DFT results

1. the gas-phase reaction CuF → Cu + F: RPBE//PBE0-D3(BJ) reaction enthalpy at 298 K 400.8 kJ mol⁻¹
2. HfF4 + HI → HfF3I + HF (gas-phase protonolysis): PW6B95-D3(BJ)//ωB97X-D3(BJ) (remark: the same calculation in ωB97M-V missed its lab check on transition metals' reaction enthalpies) enthalpy of reaction at 298 K 36.7 kJ mol⁻¹
3. gas-phase reaction Al(C2H5)F2 → Al(CH2)F2 + CH3: PBE0-D3(BJ) (remark: not checked against measurements) reaction enthalpy at 298 K 343.5 kJ mol⁻¹, ΔS_reaction (T = 298 K, P = 1 bar) 157 J/(mol K)
4. homogeneous gas reaction MoO2Cl2 + HI → MoO(OH)Cl2I (addition route): CCSD(T)//ωB97X-D3(BJ) (remark: not checked against measurements) enthalpy of reaction at 298 K 13.1 kJ mol⁻¹